First-principles data

Within DFT (r2SCAN), La3PuO8 [Cmcm, orthorhombic] is found to have an electron density-of-states effective mass of 12 m₀, a conduction band effective density of states Nc at 300 K of 1.1e+21 cm⁻³, an energy separation to the next conduction band of the same spin of 0.00 eV, an effective mass of a hole (m*h) of 4.1 m₀, a hole DOS mass mdh of 5.5 m₀ and a 300 K effective density of valence-band states NV of 3.3e+20 cm⁻³.